Simulation summary

| compound | case | theory | remark | result |
|---|---|---|---|---|
| gas-phase reaction InMe(OMe)2 → InMe(OMe) + OMe | - | ωB97M-V//PBE0-D3(BJ) | not checked against measurements | DH_298 (bond dissociation enthalpy) 298.9 kJ/mol; ΔGr at 298 K and 1 bar 249 kJ/mol; ΔGr at 500 K and 1 bar 214 kJ/mol; ΔGr at 700 K and 1 bar 179 kJ/mol |
| amorphous In-Zn oxide (In:Zn = 1:3) | Zn atom (bonded to 4 O; 3.50 Å from the defect) at an O vacancy holding one H (charge -1; as H on metal; the missing O was bonded to 1 In and 3 Zn; nearest metals Zn at 1.5 Å, Zn at 2.0 Å, Zn at 2.1 Å, In at 2.1 Å and In at 3.5 Å) | LAK on r²SCAN geometries | such values missed their lab check; a learned potential made the glass; it may ionize in a larger cell; metals trap two of the electrons, and in HSE06 such forms are almost never as stable as charge +1 | ⁶⁷Zn NMR quadrupolar coupling parameter C_Q 28.3 MHz |